Calculated properties

With Boltzmann equation in r²SCAN+U, with Ca's mass set to 160, we obtain for monoclinic Ca₂Mn₃O₈ (C2/m, #12) (temperature: 300, mass of: Ca, mass: 160.0) a mean width of the phonons, as a share of their frequency, at 300 K by the Boltzmann equation in r2SCAN+U, with one element's mass changed of 0.90 %, a share of the lattice thermal conductivity that is tunnelling between modes at 300 K by the Boltzmann equation in r2SCAN+U, with one element's mass changed of 2.00 %, a share of the heat-carrying phonons' scattering that is by four-phonon collisions at 300 K by the Boltzmann equation in r2SCAN+U, with one element's mass changed of 3.0 % and a free path beyond which half of the heat is carried at 300 K by the Boltzmann equation in r2SCAN+U, with one element's mass changed of 83.1 nm.
With r²SCAN+rVV10, we obtain for tetragonal Sc₂Mg₂Co (I4/mmm, #139) a density of 3.28 g/cm³, an energy above competing phases of -9 meV/atom, a cohesive energy of 3.60 eV/atom and a states at Fermi level of 0.28 per eV per atom.
With r²SCAN, we obtain for Y5Al3 (P63/mcm) (remark: the magnetic order is undecided) a largest atomic moment of 0.09 μB, a magnetisation of 0.05 T and a size of the spin polarisation at Fermi level of 26 %.
With Meep, on r²SCAN, we obtain for YIrSi (Pnma) a wire-grid extinction ratio at 248 nm of 31.8 dB and a wire-grid transmittance at 248 nm of 44 %.
Calculations on orthorhombic SnSb₂O₅ (Pnma, #62) with r²SCAN+rVV10 yield a formation energy of -1.45 eV/atom.
With r²SCAN+rVV10, we obtain for double perovskite Sr₂DyTaO₆ a volume of 14.0 Å³/atom.
With r²SCAN+U, we obtain for triclinic Cr₅(PO₄)₄ (P-1, #2) a density of 3.55 g/cm³ and an energy above competing phases of 45 meV/atom.
With r²SCAN, we obtain for tetragonal TiZnAl₂ (P4/mmm, #123) a volume of 15.0 Å³/atom.
Calculations on LaRh5As2 (Immm) with r²SCAN yield a magnetic moment of 0.00 μB/atom.
Calculations on monoclinic AlV₃O₉ (C2/c, #15) with HSE06 yield a calculated band gap of 3.90 eV.
With r²SCAN, we obtain for monoclinic CdZn₂O₃ (Cc, #9) a lattice thermal conductivity along a at 300 K by the Boltzmann equation in r2SCAN of 10.94 W/(m K), a lattice thermal conductivity along b at 300 K by the Boltzmann equation in r2SCAN of 9.17 W/(m K), a lattice thermal conductivity along c at 300 K by the Boltzmann equation in r2SCAN of 10.52 W/(m K), a free path beyond which half of the heat is carried at 300 K by the Boltzmann equation in r2SCAN of 57.1 nm, a mean lattice thermal conductivity with one isotope of each element at 300 K by the Boltzmann equation in r2SCAN of 10.56 W/(m K) and a share of the heat-carrying phonons' scattering that is by four-phonon collisions at 300 K by the Boltzmann equation in r2SCAN of 12.0 %.
With r²SCAN, we obtain for Ag2GeS3 (Cc) a bulk modulus of 56 GPa.
Calculations on a (001)-oriented monoclinic BaAl₄O₇ surface (C2/c, #15) with r²SCAN yield a surface energy of 1.34 J/m2.
With r²SCAN, we obtain for a (0001)-oriented trigonal Hf₆CN₂ surface (P-31m, #162) a surface energy of 2.18 J/m2.
Calculations on orthorhombic In₄S₃ (Pnnm, #58) with AMSET without the carriers' screening of phonons (r²SCAN's bands fitted to HSE06's, with spin-orbit coupling) yield a share of polar phonons in the pure crystal's scattering of holes at 600 K of 93 %, a ratio of the best axis's peak power factor with holes at 600 K by AMSET to the worst axis's at that doping of 3.3, a peak power factor with holes at 600 K by AMSET along the best axis of 8.3 μW/(cm K²), a conductivity with 10¹⁹ holes per cm³ at 600 K by AMSET of 31 S/cm and a mobility with 10¹⁹ holes per cm³ at 600 K by AMSET of 19 cm²/(V s).
Calculations on rhombohedral NiMnF₆ (R-3, #148) with r²SCAN+U yield a bulk modulus of 40 GPa.